| compound | case | theory | remark | bond length Si-Cl [Å] | bond length Si-Si [Å] | bond length Si-Ge (to the surface) [Å] | height above the adsorbate-free surface's top heavy atom [Å] |
|---|---|---|---|---|---|---|---|
| Ge(100)-(2×1):H with H–Ge–Ge–H dimers | Si atom (in Cl5Si2; bonded to 2 Cl and Si, and to Ge of the surface) of the adsorbed product of the step Ge-H* + Si2Cl6 → Ge-Si(SiCl3)Cl2* + HCl (SiCl3 = trichlorosilyl), adsorption density 0.78 nm⁻² | r²SCAN+rVV10 | the product may have lower forms | 2.06 | 2.33 | 2.38 | 2.0 |